compound; space group; functional; remark; enthalpy of mixing ΔH_mix from the I4/mmm end members WSi2 and WGe2 [meV/atom]
ordered WSi0.75Ge1.25; Imm2, orthorhombic; BLYP; doubtful: it includes the strain energy of another functional's geometry; 27.40